Calculated properties

Q: What does ωB97M-V/SMD//B3LYP-D4 with no outer waters give for the aqueous conversion of [Hg(C2H8N2)(H2O)3]²⁺ (distorted square pyramidal, singlet, ligand bound by 2 amine N) to [Hg(C2H9N2)(OH)]²⁺ (linear, singlet, ligand bound by 1 amine N, protonated at amine N) (balanced by liquid water; ligand, in any protonation state: ethylenediamine) (remark: not checked against measurements)?
A: The standard ΔG at 25 °C is -7.9 kJ/mol.

Q: What does HSE06 on r2SCAN geometries give for an O atom (bonded to 3 In at 2.09 to 2.12 Å) in amorphous In2O3 (defect-free, quenched sample 3) (remark: such values missed their lab check; a learned potential made the glass)?
A: The ¹⁷O quadrupolar coupling constant C_Q is 4.32 MHz.

Q: What does HSE06 + transition-state theory with a kT/h prefactor give for near-interface O vacancy in GeO2/Ge(001) (5.1 Å into the amorphous GeO2 from interface 2, total charge 0, reaction: Ge-Ge + H2 → Ge-H + H-Ge) (remark: one path at one site in one model; may include a change elsewhere in the stack; not checked against measurements)?
A: The log10(kf/s⁻¹) with zero-point energy correction at 125 °C is -7.1, the log10(kf/s⁻¹) with zero-point energy correction at 400 °C is 1.3, the log10 kr (s⁻¹, ZPE-corrected, T = 125 °C) is -18.9 and the log10 kr (s⁻¹, ZPE-corrected, T = 400 °C) is -5.7.

Task: estimate the ωB97M-V without VV10//ωB97X-D3(BJ) result for gaseous V(OH) (name: hydroxovanadium) (remark: not checked against measurements).
Answer: mean static electronic polarizability ⟨α⟩ 12.0 Å3

Task: estimate the transition-state theory on r2SCAN+rVV10 result for the reaction O-H* + RuCpEt(CO)2 → O-Ru(C5H5)(CO)2* + C2H6 (RuCpEt(CO)2 = dicarbonyl(cyclopentadienyl)(ethyl)ruthenium) on methylated amorphous SiO2 (a model of SiOCH), with 2.8 Si-CH3 and 1.4 OH per nm² (1.45 nm² cell, gas at 10 Pa) (remark: this method missed its lab check on sticking probabilities; a lower path may exist; one patch of a glass that a learned potential made; the slab may have a lower form; with estimated vibrations).
Answer: log10 A (s⁻¹), reaction from the adsorbed state, 250 °C 13.1 and log10 of the rate constant from the adsorbed state in s⁻¹ at 250 °C -1.5

Task: estimate the PBE0-D3(BJ) on r2SCAN+rVV10 geometries result for one CO2 molecule in amorphous Si4O5N2 (at one cell's lowest site, centred 2.55 Å from the nearest atom of the undisturbed glass, closest contact C to O 2.62 Å) (remark: not checked against measurements; a learned potential made the glass; for the intact gas, which may also react with the glass).
Answer: solution energy (relative to the free gas, negative if bound) -0.26 eV

Task: estimate the r2SCAN-D4/SMD//B3LYP-D4 result for the aqueous cleavage of the B-N bond of B(OH)2-NHSiH3 (a cluster model of SiBN) by F⁻ (3 further explicit waters, etchant at 1 mol/L, associative path) (remark: this method missed its lab check; in ωB97M-V/SMD it lies below a neighboring minimum, so is no barrier from that side).
Answer: G_rel of the 2nd TS (H transfer, 25 °C, reference: reactants at infinite separation) 51.7 kJ/mol

Task: estimate the DD-r2SCAN result for a substitutional iridium impurity at the silicon site in β-silicon carbide (lowest-energy configuration for each charge state) (remark: not checked against measurements).
Answer: one third of the trace of the isotropic elastic dipole tensor, Tr(P)/3, in the +1 charge state with the Fermi energy at the valence-band edge (positive if the defect expands the lattice) 7.9 eV

Q: What does r2SCAN give for Ag on W's site in amorphous W2C (mean over sites) (remark: not checked against measurements; a learned potential made the glass)?
A: The substitution energy relative to bulk Ag and bulk W is 1.69 eV.

Task: estimate the r2SCAN result for an In atom (bonded to 4 O and 1 H; to 6 O without the defect; 2.00 Å from the defect) at an O vacancy holding one H (charge -1; as H on metal; the missing O was bonded to 4 In; nearest metals In at 1.7 Å, In at 2.2 Å, In at 2.3 Å, In at 2.6 Å and In at 3.7 Å) in a-InGaZnO (In:Ga:Zn = 5:1:6) (remark: not checked against measurements; a learned potential made the glass; it may ionize in a larger cell; metals trap two of the electrons, and in HSE06 such forms are almost never as stable as charge +1; without the cell's charged background, about 0.2 eV higher per unit of positive charge; with the core hole its sign may differ).
Answer: In 1s BE shift (initial state only) vs. mean In BE of the defect-free film 0.35 eV and ΔEB(In 1s, initial state) with respect to the same site in the defect-free cell 0.28 eV

Q: What does rev-vdW-DF2 give for NH adsorbed on Ru(10-11) (periodic surface cell of 0.93 square nanometres) (remark: the surface itself rearranges; a forced packing, past saturation)?
A: The work function of the adsorbate-covered surface at 16.2 per nm² is 3.05 eV and the adsorbate Bader charge, averaged over the adlayer, at 16.2 adsorbates/nm² is -0.63 e.

Task: estimate the PBEsol on r2SCAN+rVV10 geometries result for the TiN/GaN/TiN stack in short circuit ((0001)-oriented wurtzite film, Ti-terminated (111) electrodes) (film: 8 cation layers, single domain, electrodes: cubic (B1) TiN strained to film, interfaces: abrupt) (remark: the same calculation in r2SCAN+rVV10 missed its lab check; the electrode is strained by up to 6.6%; carriers spilled into the film in r2SCAN+rVV10, so barriers and fields reflect a pinned band edge, not the interface; includes any change in the interface's bonding).
Answer: change in electron Schottky barrier height on polarization reversal (P away from minus toward the electrode) -0.60 eV

Q: What does LAK + Boltzmann transport with a constant mean free path give for LaIr2Si2 (space group P4/nmm) (r2SCAN structure) (remark: the same calculation in r2SCAN missed its lab check; so anisotropic that a polycrystal's value can lie far from the mean)?
A: The ordinary RH (B ∥ a, B → 0, 295 K) is 3.62 ×10⁻¹⁰ m³/C, the weak-field ordinary Hall constant at 295 K for a c-axis field (positive if hole-like) is 0.582 ×10⁻¹⁰ m³/C and the ordinary Hall coefficient R0 in the weak-field limit at 295 K, averaged over directions (negative for electron-like carriers) is 2.61 ×10⁻¹⁰ m³/C.

Task: estimate the RPBE//rev-vdW-DF2 result for CH3N(C)CH2CCH on the (111) surface of nickel (remark: the same calculation in rev-vdW-DF2 missed its lab check).
Answer: E_form (ref. CH4(g), NH3(g), H2(g)) 6.98 eV

Q: What does r2SCAN-D4//ωB97X-D3(BJ) give for the gas-phase dissociation BMe(NH3) → BMe + NH3 (remark: not checked against measurements)?
A: The bond dissociation energy at 0 K is 0.49 eV.

Task: estimate the B3LYP-D4/C-PCM with no outer waters result for [Cu(NH3)4]+ in water (singlet, tetrahedral structure).
Answer: length of the Cu–ammine bond 2.145 Å

Task: estimate the r2SCAN+rVV10 with HSE06 band edges result for titanium at an interstitial site in ordered InAs0.25P0.75 (space group P-43m) (ordered alloy, at the chemical-potential limit that minimizes the defect formation energy, μ_Ti = -1.98 eV referenced to the element) (remark: a lower state may be missing; not checked against measurements).
Answer: ΔEf(q = +3) with the Fermi energy at the VBM 1.16 eV, ΔEf(q = +2) with the Fermi energy at the VBM 1.63 eV, ΔEf(q = +1) with the Fermi energy at the VBM 2.60 eV and defect formation enthalpy with the Fermi energy at midgap 2.77 eV

Q: What does r2SCAN+rVV10 give for the reaction O-H* + HfCl4 → O-HfCl3* + HCl (first ligand exchange) on hydroxylated β-Ga2O3(010) with 5.8 terminal and 5.8 bridging OH/nm² (1.37 nm² simulation cell)?
A: The Bader charge of the reacting H atom at the transition state is 0.40 e, the Bader charge of the reacting Hf atom at the transition state is 2.52 e and the Bader charge of the reacting Cl atom at the transition state is -0.43 e.

Q: What does ωB97M-V/SMD//B3LYP-D4 give for the third transition state in the aqueous cleavage of the Si-N bond of Si(NH2)3-NHSi(CH3)3 (a cluster model of SiCN) by HF with H3O⁺ (3 further explicit waters, etchant at 1 mol/L, its parts already together, associative path; at this point: 2 H transfers)?
A: The Wiberg bond index of the Si–N bond to the leaving group is 0.67, the central Si atomic charge (IAO) is 1.76 e and the leaving-nitrogen IAO charge is -1.14 e.

Task: estimate the transition-state theory with Eckart tunneling on ωB97M-V//ωB97X-D3(BJ) result for the gas-phase oxidative addition PtCl2(CO)2 + HCl → PtHCl3(CO)2 (remark: this method missed its lab check on rates; may be far slower at low pressure).
Answer: log10(k∞/k_coll) at 100 °C -31.9, log10(k∞/k_coll) at 200 °C -26.0, log10(k∞/k_coll) at 300 °C -22.1 and log10(k∞/k_coll) at 400 °C -19.4

Q: What does rev-vdW-DF2//r2SCAN+rVV10 give for the etch step *AlF2 + *F → AlF3(g) (the Al is an adatom, and takes F from the terrace) on RuAl(110) with 4.0 F per nm² on the terrace (in-plane supercell area: 1.00 nm2) (remark: not checked against measurements; its electronic state is in doubt; r2SCAN+rVV10's magnetism here may be an artefact)?
A: The activation barrier is 0.32 eV, the ETS − E_products(ads) is 0.60 eV and the largest cumulative energy rise from any state to a later one on the reaction and desorption pathway is 1.58 eV.

Task: estimate the r2SCAN result for polar orthorhombic (Pca21) ZrO2 with Y on 6.25% of the cation sites and compensating vacancies on 1.56% of the O sites ((001) film at -1% biaxial strain, one quasi-random Zr30Y2O63 cell, uniform polarization reversal with the polar and spacer layers swapping roles) (remark: not checked against measurements).
Answer: ferroelectric switching barrier 34.9 meV per formula unit, end-point energy difference of the switching path (final minus initial) at fixed dopant arrangement 19.0 meV per formula unit and spontaneous polarisation along c, taken as half the switched charge 48.8 μC cm⁻²

Task: estimate the PBE0-D3(BJ) on r2SCAN+rVV10 geometries result for the reaction Si-C + NH3 → Si-NH2 + H-C of one molecule with one Si-C bond in hydrogenated amorphous silicon carbon nitride (SiCN:H) with 39 at.% H (model composition Si36N22C28H54) (attack at the Si of one SiN1C3 unit, 1.85 Å bond taken as typical, leaving C attached to 1 H and 3 Si at 104°, 111° and 116° to this bond) (remark: barely checked against measurements; the glass is a bond-switching model; probably about 0.2 eV too low, to judge by coupled cluster on molecules).
Answer: transition-state energy relative to the gas-phase molecule and pristine glass 3.14 eV and activation energy relative to the molecule's lowest-energy state next to the bond 3.51 eV

Task: estimate the transition-state theory on rev-vdW-DF2//r2SCAN+rVV10 result for dimethylbis(methylcyclopentadienyl)hafnium adsorbed on a full inhibitor layer of acetylacetone (enol) (bound by Hacac + NH2* → C5H7O2* + NH3; 3.4 per nm²), less one molecule per cell, on amorphous Si3N4 with 4.3×10¹⁴ cm⁻² NH2 and 4.3×10¹⁴ cm⁻² NH (1.16 nm² periodic slab model) (remark: not checked against measurements; one patch of a glass that a learned potential made; the slab has a lower form; with estimated vibrations).
Answer: Arrhenius parameter Ea of molecular desorption at 250 °C 0.70 eV, log10(k_des/s⁻¹) for molecular desorption at 150 °C 10.1, log10(k_des/s⁻¹) for molecular desorption at 250 °C 11.7 and log10(k_des/s⁻¹) for molecular desorption at 350 °C 12.7